HSE06 on r2SCAN+rVV10 geometries run on perovskite BaTiO3 with 6 Ca for Ba and 6 Hf for Ti in 8 formula units, one quasi-random cell, stress-free (remark: not checked against measurements; the perovskite cell's tilts and polarity may come from its cation order) finished: excess energy over a mechanical mixture of 0.25 perovskite BaTiO₃ and 0.75 perovskite CaHfO₃ = 128.0 meV per formula unit